DFT results

| compound | symmetry | case | method | remark | result | lab value |
|---|---|---|---|---|---|---|
| YAlO₃ (yttrium aluminum oxide) | Imma | +2% (001) biaxial strain | DFT (PBE) | - | CBM effective mass 0.81 m0 | - |
| BaLaMn2Sb4 | I4mm | - | SevenNet-0 (machine-learned potential) | - | formation energy -0.5 eV atom⁻¹ | - |
| Li₄Fe₂SiGe | P3̄m1 | - | DFT (PBE) | - | net spin moment 0.0 Bohr magnetons per atom | - |
| RbNaPb2F6 | P4/mmm | - | SevenNet-l3i5 (machine-learned potential) | doubtful: it relaxed to a cell whose proportions differ from the given one's by over 8% | lowest ω_opt(Γ) (< 0 if imaginary) -109.3 1/cm | - |
| Ga2NP | P-3m1 | - | DFT-LDA | - | N(E) within ~0.2 eV of EF 0.194 states/eV per atom | - |
| Zn₃S₂Se | P3m1 | ε_biax = +4.5% in the (0001) plane, all other strains zero | DFT (PBEsol) | - | direction-averaged hole mass mh (harmonic mean) 0.351 m0; elastic strain energy 38.74 meV per atom; mean biaxial stress (tension positive) 6.515 GPa | - |
| YSc₂Al₂N₅ (yttrium scandium aluminum nitride) | R3m | - | PET-OMat-S (machine-learned potential) | - | lowest ω_opt(Γ) (< 0 if imaginary) 97.74 1/cm | - |
| HfZr₂WBr₁₂ (hafnium zirconium tungsten bromide) | R3̄m | - | DFT (PBEsol) | - | formation energy -1.1 eV atom⁻¹ | - |
| LaYS3 | P3m1 | +3.6% uniaxial strain along [0001] | DFT (PBE) | - | static relative permittivity 22 | - |
| ScTaO₄ (scandium tantalum oxide) | P4̄m2 | - | revPBE | - | computed energy band gap 2.6 eV | - |
| Nb₄VN₅ (niobium vanadium nitride) | C2/m | - | PET-OMat-S (machine-learned potential) | not the ground state | compression modulus 268 GPa | - |
| Cd6TeS3Se2 | Cm | +1% biaxial strain in the (001) plane | DFT (PBE) | - | elastic strain energy 1.088 meV per atom; mean biaxial stress (tension positive) 0.602 GPa | - |
| cubic PbZrO₃ | - | starting symmetry: Pmmm | r2SCAN meta-GGA | - | crystallographic density Dx 7.982 g/cc; nearest-neighbor distance averaged over all atoms 2.253 Å; cell length a 4.161 Å; shortest interatomic distance involving Pb 2.943 Å | density 7.9826 g/cm³ (cubic perovskite, 520 K, X-ray density from lattice constant), a = 4.16 Å (cubic perovskite, paraelectric, 523 K) |
| Ba-Yb-Mg-Bi compound BaYbMg₄Bi₄ | C2/m | - | SevenNet-0 (machine-learned potential) | - | cell volume per atom 33 Å^3/atom | - |
| PdAu4Cu3Sn4 | C2/m | - | DFT-LDA | - | cell volume per atom 17 Å^3/atom | - |
| Hg₂Zn₂S₃Se | Pm | in the Cd₂Zn₂S₃Se lattice | DFT (PBE) | - | nearest-neighbor distance averaged over all atoms 2.433 Å; mean Hg-site bond distance (CN = 4) 2.579 Å | - |